{"compound": "cubic SrAl2", "space_group": "No. 227", "system": "lattice fixed to that of LaAl2", "method": "GGA-PBEsol", "DOS within ~0.2 eV of EF [states/eV per atom]": 0.474}
{"compound": "tetragonal WSi2C3", "space_group": "No. 119", "method": "DFT-LDA", "DOS within ~0.2 eV of EF [states/eV per atom]": 0.526}
{"compound": "rock-salt LaSb", "space_group": "No. 225", "method": "MS2", "DOS within ~0.2 eV of EF [states/eV per atom]": 0.136}
{"compound": "trigonal WTaN2", "space_group": "No. 156", "method": "GGA-PBE", "DOS within ~0.2 eV of EF [states/eV per atom]": 0.758, "mean Fermi velocity ⟨vF⟩ [10⁵ m/s]": 2.587}